PET-OMat-S (machine-learned potential) gives a neutral Cd interstitial (Cdᵢ) in Mg₅Cd (space group C2/m) (36-atom cell, Mg-rich) a defect formation energy of 1.82 eV.
PBE gives a neutral Al vacancy (V_Al) in a sheet of AlN (32-atom cell, Al-rich) a defect formation energy of 9.90 eV.
rev-vdW-DF2 gives a neutral Sn vacancy in HfSnS4 (space group P3m1) (24-atom cell, from the pure elements) a defect formation energy of 3.57 eV.
PET-OMat-S (machine-learned potential) gives a neutral P vacancy (V_P) (site 1 of 2) in ordered InP₀.₅As₀.₂₅Sb₀.₂₅ (space group R3m) (32-atom cell, from the pure elements) a defect formation energy of 1.74 eV.
PBEsol predicts that a neutral Ni vacancy (V_Ni) (next to 1 Ge and 2 Si) in ordered SrNiSi₀.₅Ge₀.₅ (space group Pmm2) (24-atom cell, from the pure elements) has a defect formation energy of 1.06 eV.
PBEsol gives a neutral N-on-Ga antisite defect (N_Ga) in ordered Sc₀.₅Ga₀.₅N (space group Pmmn) (32-atom cell, from the pure elements) (remark: doubtful: it includes the strain energy of another functional's geometry) a defect formation energy of 4.89 eV.
r²SCAN+rVV10 predicts that a neutral O vacancy (V_O) (site 2 of 2) in Sr₂CrO₄Cl (space group Pbcm) (32-atom cell, from the pure elements) (remark: doubtful: it includes the strain energy of another functional's geometry) has a defect formation energy of 4.46 eV.
rSCAN gives a neutral Nb vacancy (V_Nb) in TiTa₂NbC₄ (space group P2/m) (32-atom cell, from the pure elements) (remark: doubtful: it includes the strain energy of another functional's geometry) a defect formation energy of 4.98 eV.
PBE predicts that a neutral Ga vacancy (V_Ga) in ordered In₀.₇₅Ga₀.₂₅As₀.₂₅Sb₀.₇₅ (space group Pmm2) (32-atom cell, from the pure elements) (remark: doubtful: it includes the strain energy of another functional's geometry) has a defect formation energy of 1.88 eV.
PBEsol predicts that a neutral In-on-Bi antisite defect (In_Bi) in a sheet of BiInSe₃ (35-atom cell, from the pure elements) has a defect formation energy of -0.29 eV.
PBEsol predicts that a neutral Y-on-Ga antisite defect (Y_Ga) in YGa₃ (space group P6₃/mmc) (24-atom cell, Ga-rich) has a defect formation energy of 3.56 eV.
WC gives a neutral Rh-on-Ca antisite in CaRh2 (space group Fd-3m) (24-atom cell, Ca-rich) (remark: doubtful: it includes the strain energy of another functional's geometry) a defect formation energy of 3.61 eV.
LDA predicts that a neutral C interstitial (Cᵢ) in rhombohedral graphite (C) (space group R3̄m) (32-atom cell, from the pure elements) (remark: doubtful: it includes the strain energy of another functional's geometry) has a defect formation energy of 6.35 eV.
PBE+D3 predicts that a neutral S vacancy (V_S) in ordered InSe₀.₇₅S₀.₂₅ (space group P3m1) (32-atom cell, from the pure elements) (remark: doubtful: it includes the strain energy of another functional's geometry) has a defect formation energy of 2.69 eV.
PBE+D3 predicts that a neutral As-on-Ga antisite defect (As_Ga) in CuPt-type In₀.₅Ga₀.₅As (28-atom cell, from the pure elements) (remark: doubtful: it includes the strain energy of another functional's geometry) has a defect formation energy of 1.52 eV.
r2SCAN gives a neutral In-on-Ga antisite defect (In_Ga) (next to 1 As and 3 Sb) in ordered In₀.₅Ga₀.₅As₀.₂₅Sb₀.₇₅ (space group P1) (32-atom cell, from the pure elements) a defect formation energy of 0.02 eV.
r2SCAN predicts that a neutral Si interstitial (Siᵢ) in chalcopyrite MgSiAs₂ (32-atom cell, from the pure elements) has a defect formation energy of 3.22 eV.
LDA gives a neutral Al vacancy (V_Al) in MgAlB₄ (space group Immm) (24-atom cell, from the pure elements) (remark: doubtful: it includes the strain energy of another functional's geometry) a defect formation energy of 2.33 eV.
PBE gives a neutral Ta vacancy (V_Ta) (site 2 of 2) in CaZrTa₂O₈ (space group C2) (24-atom cell, from the pure elements) (remark: doubtful: it includes the strain energy of another functional's geometry) a defect formation energy of 16.11 eV.
PBEsol predicts that a neutral O vacancy (next to 1 Ta and 2 W) in TaWO4 (space group Cmmm) (24-atom cell, from the pure elements) has a defect formation energy of 4.93 eV.
SevenNet-l3i5 (machine-learned potential) gives a neutral Se vacancy (V_Se) in TaWS₃Se (space group P3m1) (24-atom cell, from the pure elements) (remark: doubtful: it includes the strain energy of another functional's geometry) a defect formation energy of 2.22 eV.
RPBE predicts that a neutral Ir-on-Li antisite defect (Ir_Li) (site 1 of 2) in Li₂IrReO₆ (space group R3) (40-atom cell, from the pure elements) (remark: doubtful: it includes the strain energy of another functional's geometry) has a defect formation energy of 5.77 eV.
PET-OMAD-S (machine-learned potential) gives a neutral Bi-on-Ge antisite in GeBiSbS4 (space group R3m) (28-atom cell, from the pure elements) (remark: doubtful: it includes the strain energy of another functional's geometry) a defect formation energy of -0.35 eV.
SevenNet-0 (machine-learned potential) gives a neutral S interstitial (Sᵢ) in ordered CdS₀.₅Se₀.₅ (space group Cm) (36-atom cell, from the pure elements) a defect formation energy of 0.99 eV.